Ge₂In₃Li₃ (P6₃/mcm, no. 193) by r²SCAN => magnetic moment 0.00 μB per atom
AgAlBe₂Te₄ (I-4, no. 82) by r²SCAN+rVV10 => magnetic moment 0.00 μB per atom
FePd15O16 (Fmmm) by r²SCAN+U (remark: the magnetic order is undecided) => magnetic moment 0.12 μB per atom
Sr2NiIr2 (Immm) by r²SCAN => magnetic moment 0.00 μB per atom
AlBNP (R3m, no. 160) by HSE06 => magnetic moment 0.00 μB per atom
GaGeNdZn₂ (I4mm, no. 107) by r²SCAN (remark: 4f moments left out) => magnetic moment 0.00 μB per atom
ordered Hf₀.₈₇₅Zr₀.₁₂₅O₂ (P1, no. 1) by r²SCAN => magnetic moment 0.00 μB per atom
As₄HgMgSi₂ (I-4, no. 82) by r²SCAN => magnetic moment 0.00 μB per atom